Computed values

Crystal	Space group	Case	Method	Result
monoclinic BaMg2Al2	Cm	Si_Al (next to 3 Al and 3 Mg), substitution level 1/12	PBE	substitution energy -0.36 eV
Al	Fm-3m	neutral Al interstitial, 36-atom cell, from the pure elements	MACE-MPA-0 (machine-learned potential)	defect formation energy 2.43 eV